Calculated properties

Calculations on RbGeTe₂ (I4̄2m) with r2SCAN+rVV10 yield a computed VBM–CBM gap of 0.0 eV. Calculations on HgIn₂Te₄(213̄1) (R3) with r²SCAN yield a surface energy of 0.3 J m-2. Calculations on TlBi₂AuTe₄(0001) (R3̄m) with r2SCAN+rVV10 yield a VBM depth below vacuum of 5.2 eV. With r²SCAN, we obtain for Tl₃BiF₆(100) (P2₁/c) a VBM depth below vacuum of 5.9 eV.